Computed values

orthorhombic ScSe5 (Cmcm, #63) | r2SCAN meta-GGA | compression modulus 21 GPa
hexagonal zinc oxide (10-10)/4H silicon carbide (11-20) stack | r2SCAN+rVV10 | interfacial work of separation 2.80 J/m2 | smallest cross-interface atomic separation 1.70 angstrom | interfacial dipole -1.37 eV